r²SCAN gives the (0001) surface plane of AuVTaC (P-3m1) a specific surface energy of 0.92 J/m^2.
r2SCAN+rVV10 gives Ca4GeSeS4 (C2/m) a net magnetization of 0.00 μB per atom.
r²SCAN predicts that the (110) surface plane of Cr3In2O12 (P2_13) (non-spin-polarized) (remark: perhaps lowered by a distortion) has a specific surface energy of 0.58 J/m^2.
r²SCAN gives Al2Te3 (P42/mnm) a mean atomic volume of 34.0 Å^3/atom.
r²SCAN gives the (001) surface of LaSc3O5 (Cmcm) a WF of 3.23 eV.
r2SCAN+U+rVV10 predicts that Cu3O4 (C2/c) has a ρ_calc of 5.69 g/cc and a ΔE vs. competing phases of 158 meV atom⁻¹.
r²SCAN gives a neutral nitrogen vacancy in TaSr2N3 (C2/c) a change in total cell magnetization due to one vacancy of 1 Bohr magnetons.
r²SCAN gives the (112) surface plane of Ru2Hf2La3CaO12 (P1) a specific surface energy of 1.34 J/m^2.
r2SCAN+rVV10 gives ZnCd2HgBaTe5 (P2_12_12_1) a ΔE_f of -0.72 eV atom⁻¹.
r2SCAN+U gives V5CoLu6O24 (F222) a K_0 of 148 GPa.
r²SCAN predicts that IrGa2Al (P63/mmc) has a mean atomic volume of 15.7 Å^3/atom.
r²SCAN gives Ga2ZnTeS3 (P1) a mean atomic volume of 23.5 Å^3/atom.